Calculated properties

Compound, Symmetry, Method, Calculated band gap [eV]
KAsSe2, Cc, B3LYP, 2.72